First-principles data

Compound & Symmetry & Case & Functional & Remark & Result \\
\hline
ordered Si$_{0.3}$Ge$_{0.7}$ & R3m & $\mathrm{Si_{i}}$ (q = 0) defect, 40-atom cell & revTPSS & doubtful & total magnetic moment per cell 0.218 μ_B; largest atomic spin magnetic moment 0.037 μ_B \\
sulvanite copper niobium sulfide & P-43m & $\mathrm{Cl_{S}}$ defect, 12.5% Cl & DFT-PBE & doubtful: the moment doesn't fit the electron count, so bands are partly filled on this k-mesh & total magnetic moment per cell 0.769 μ_B; largest atomic spin magnetic moment 0.407 μ_B \\
Sc3C2F & P-3m1 & neutral F vacancy, 24-atom cell & DFT-PBEsol & doubtful: the moment doesn't fit the electron count, so bands are partly filled on this k-mesh & total magnetic moment per cell 0.501 μ_B; largest atomic spin magnetic moment 0.025 μ_B \\
ordered Ga$_{0.125}$Al$_{0.875}$N & Cm & $\mathrm{V_{Al}}$ (q = 0) defect (site 6 of 7), 32-atom cell & DFT-r2SCAN & doubtful & total magnetic moment per cell 3 μ_B \\
ordered In$_{0.25}$Sc$_{0.75}$N & Pmm2 & $\mathrm{V_{N}}$ (q = 0) defect (site 3 of 4), 32-atom cell & DFT-r2SCAN & doubtful & total magnetic moment per cell 0.191 μ_B; largest atomic spin magnetic moment 0.010 μ_B \\
VCoSi & F-43m & neutral V-on-Co antisite, 24-atom cell & DFT-PBEsol & doubtful: the moment doesn't fit the electron count, so bands are partly filled on this k-mesh & total magnetic moment per cell 3.474 μ_B; largest atomic spin magnetic moment 0.910 μ_B \\
LiCl & Immm & Zn substituting for Li, under +1.5% of biaxial strain in the (110) plane, 1 in 27 & DFT (LDA) & - & total magnetic moment per cell 0.994 μ_B; largest atomic spin magnetic moment 0.384 μ_B \\
magnesium silicon nitride & P3m1 & $\mathrm{Sb_{Si}}$ defect, 1 in 9 & DFT-PBEsol & doubtful: the moment doesn't fit the electron count, so bands are partly filled on this k-mesh & total magnetic moment per cell 0.778 μ_B; largest atomic spin magnetic moment 0.138 μ_B \\
In$_5$AlN$_6$ & P3m1 & $\mathrm{Si_{N}}$ defect (site 1 of 6), 1 in 18 & vdW-DF2 & doubtful: the moment doesn't fit the electron count, so bands are partly filled on this k-mesh & total magnetic moment per cell 0.626 μ_B; largest atomic spin magnetic moment 0.265 μ_B \\
RbMgBO$_3$ & P6$_3$/mmc & $\mathrm{Ge_{B}}$ defect, 1 in 6 & DFT-PBEsol & - & total magnetic moment per cell 1 μ_B; largest atomic spin magnetic moment 0.100 μ_B \\
boron thiophosphate & I222 & $\mathrm{P_{S}}$ (q = 0) defect, under +2.4% of biaxial strain in the (001) plane, 36-atom cell & r2SCAN+D3(BJ) & - & total magnetic moment per cell 1 μ_B; largest atomic spin magnetic moment 0.293 μ_B \\
zinc-blende gallium phosphide & - & $\mathrm{V_{Ga}}$ (q = 0) defect, 32-atom cell & DFT (LDA) & doubtful: the moment doesn't fit the electron count, so bands are partly filled on this k-mesh & total magnetic moment per cell 1.853 μ_B; largest atomic spin magnetic moment 0.124 μ_B \\